Calculated properties

Task: estimate the r2SCAN result for orthorhombic Ti5NbRu6(001) surface (Immm) (13.0 Å film).
Answer: average nearest-neighbour interatomic distance 2.605 Å, slab thickness d between the centres of the outermost atoms 11.07 Å and smallest interatomic separation 2.512 Å

Q: What does HSE06 give for tetragonal Cd4MnS4Se(100) surface (I-4) (9.2 Å film)?
A: The average nearest-neighbour interatomic distance is 2.470 Å, the slab thickness d between the centres of the outermost atoms is 8.399 Å and the smallest interatomic separation is 2.393 Å.

Task: estimate the r2SCAN+D3(BJ) result for a sheet of NbTe3 (Cmcm) (2 layers).
Answer: average nearest-neighbour interatomic distance 2.836 Å, thickness between the outermost atoms 11.30 Å and mean interlayer distance 6.744 Å

Q: What does r2SCAN give for tetragonal MgTaRh2(100) surface (I4/mmm) (6.3 Å film)?
A: The average nearest-neighbour interatomic distance is 2.644 Å, the slab thickness d between the centres of the outermost atoms is 5.046 Å and the smallest interatomic separation is 2.561 Å.